First-principles data

According to r²SCAN+U, U2MnO6 in Immm has a largest atom-resolved magnetic moment of 4.36 μ_B, a saturation magnetisation μ_0M_s of 0.00 T and an energy by which FM order is favored over the best competing order of -2.3 meV per magnetic atom.